Calculated properties

MACE-MPA-0 (machine-learned potential) run on BiO6Pb2Ta (space group P4/mmm) (remark: without LO-TO splitting) finished: maximum zone-center phonon frequency (no LO-TO splitting) = 759 1/cm